Simulation summary

Task: estimate the strained cells' stresses (r2SCAN+rVV10) result for Be3P2 [P213] (temperature: 300, bands: hse06, carriers: electrons, doping: 19).
Answer: longitudinal modulus, as AMSET was given it 174 GPa

Task: estimate the r2SCAN+rVV10 result for Ga3OCl5 [P21/c].
Answer: density 2.85 g/cm³, energy above competing phases 49 meV/atom and cohesive energy 3.44 eV/atom

Q: What does r²SCAN give for MnPd3 [P63/mmc]?
A: The bulk modulus is 161 GPa.

Q: What does MPB, on r2SCAN with the gap of HSE06 give for Ca3Lu2Ta2Mo3O20 [C2/c]?
A: The shortest wavelength at which a waveguide's dispersion is anomalous is 589 nm.

Q: What does Boltzmann equation in the hybrid HSE06 give for ScMo2O6 [P21] (remark: without scattering by spins)?
A: The ratio of the best direction's lattice thermal conductivity to the worst's at 300 K by the Boltzmann equation in HSE06 is 1.23, the lattice thermal conductivity in its worst direction at 300 K by the Boltzmann equation in HSE06 is 8.69 W/(m K) and the mean lattice thermal conductivity in HSE06 at 300 K is 9.61 W/(m K).

Task: estimate the GGA-PBEsol result for Co2InP [Pmmn].
Answer: density 8.02 g/cm³, energy above competing phases 23 meV/atom and states at Fermi level 0.42 per eV per atom

Q: What does G0W0 with spin-orbit coupling give for ZnBe4Te5 [R3m]?
A: The calculated band gap is 2.53 eV.

Task: estimate the G0W0 from r2SCAN (with r2SCAN's spin-orbit coupling added) result for Na2GeBrCl3 [Cm].
Answer: calculated least direct gap by G0W0 with spin-orbit coupling 4.06 eV and calculated excess of the least direct gap over the band gap by G0W0 with spin-orbit coupling 0.00 eV

Task: estimate the r²SCAN result for Hf6Fe15Ga8 [Fm-3m].
Answer: largest atomic moment 2.33 μB, magnetisation 0.67 T, size of the spin polarisation at Fermi level 5 % and lead of parallel spins over the best other order -23.4 meV per magnetic atom

Q: What does r2SCAN+U give for TiWO5 [P4/n]?
A: The formation energy is -2.61 eV per atom.

Q: What does r2SCAN+rVV10 give for a (0001)-oriented surface of TlPb2BiSe4 [R-3m]?
A: The ionization energy is 4.41 eV.

Q: What does r2SCAN+rVV10 give for Cu2VTe2 [R-3m]?
A: The bulk modulus is 75 GPa.

Q: What does r2SCANh give for Rb2BaHf4Ge3O16 [Cm]?
A: The magnetic moment is 0.00 μB per atom.

Q: What does HSE give for LiMg2AlS4 [I-4] (temperature: 300)?
A: The lattice thermal conductivity in its best direction at 300 K by the Boltzmann equation in HSE06 is 18.48 W/(m K), the mean lattice thermal conductivity with one isotope of each element at 300 K by the Boltzmann equation in HSE06 is 17.99 W/(m K), the share of the heat-carrying phonons' scattering that is by four-phonon collisions at 300 K by the Boltzmann equation in HSE06 is 8.8 %, the free path beyond which half of the heat is carried at 300 K by the Boltzmann equation in HSE06 is 96.2 nm, the lattice thermal conductivity along a at 300 K by the Boltzmann equation in HSE06 is 18.48 W/(m K) and the lattice thermal conductivity along b at 300 K by the Boltzmann equation in HSE06 is 18.48 W/(m K).

Q: What does r²SCAN give for Zn4Be3Ge3O13 [P-43n]?
A: The calculated least direct gap is 3.31 eV.

Q: What does r2SCAN+rVV10 give for InTeI [P3m1]?
A: The calculated Kane energy of the transition across the least direct gap is 2.51 eV.

Task: estimate the r²SCAN result for a (100)-oriented surface of La2MgO4 [Pbam] (remark: may be polar).
Answer: surface energy 1.64 J/m²

Q: What does HSE give for Mg7Ge2Bi2 [P-4m2]?
A: The volume is 25.8 Å³ per atom.

Q: What does r2SCAN+rVV10 give for Co3Te8 [R-3]?
A: The bulk modulus is 62 GPa.

Q: What does HSE give for Na2CN2 [C2/m]?
A: The calculated band gap is 4.56 eV.

Task: estimate the r2SCAN+rVV10 result for a (02-21)-oriented surface of ordered K0.5Na0.5SnCl3 [R3].
Answer: surface energy 0.22 J/m²

Task: estimate the r²SCAN result for Ta2Nb2In [I4/mmm].
Answer: magnetic moment 0.00 μB per atom

Q: What does r²SCAN give for YTh3C2As2 [R-3m]?
A: The magnetic moment is 0.00 μB per atom.

Task: estimate the GGA-PBEsol result for NiBe3 [I4/mmm].
Answer: volume 8.3 Å³ per atom

Q: What does HSE give for SnSO4 [P-1]?
A: The calculated band gap is 4.47 eV.

Task: estimate the r2SCAN+rVV10, from the Fermi surface result for beta-brass (CuZn) [Pm-3m].
Answer: mean plasma frequency 9.97 eV

Q: What does r²SCAN give for the (112) surface of BeZnSnGeAs4 [I-4] (remark: may be polar)?
A: The surface energy is 0.87 J/m².

Q: What does r²SCAN give for ScSnTe [P4/nmm]?
A: The volume is 25.3 Å³ per atom.

Task: estimate the r2SCAN+rVV10 result for the (100) surface of Ba2Sr2AsPH2 [P21].
Answer: surface energy 0.70 J/m²

Q: What does r²SCAN give for RaSn3 [P63/mmc]?
A: The volume is 34.2 Å³ per atom.

Q: What does r2SCAN+D4 give for Li4ThTe4 [P-3m1]?
A: The magnetic moment is 0.00 μB per atom.

Q: What does r2SCAN+rVV10 give for Pt5Hf4SnS20 [C2/m]?
A: The volume is 20.9 Å³ per atom.